Calculated properties

Task: estimate the LDA result for the (010) surface plane of GeN$_2$OSi (Cc, No. 9) (film 11.3 angstroms in thickness) (remark: doubtful: it includes the strain energy of another functional's geometry).
Answer: surface formation energy 2.08 J/m2